At the DFT-PBE level, TeO2 (P43212) (+1.6% biaxial strain in the (001) plane, other dimensions held) shows a strain-induced change in total energy of 1.106 meV/atom and a mean in-plane stress (negative in compression) of 0.976 GPa.
According to rev-vdW-DF2, C (R-3m) (-1% biaxial strain in the (0001) plane) has a strain-induced change in total energy of 7.123 meV/atom and a mean in-plane stress (negative in compression) of -12.73 GPa.
According to MACE-MPA-0 (machine-learned potential), ScInGa2N4 (Pm) (+3% uniaxial strain along [100]) has a strain-induced change in total energy of 6.659 meV/atom and a uniaxial stress (tension positive) of 5.410 GPa.
According to rVV10, HfZrO4 (Pc) (-0.5% biaxial strain in the (001) plane) has a strain-induced change in total energy of 0.935 meV/atom and a mean in-plane stress (negative in compression) of -2.156 GPa.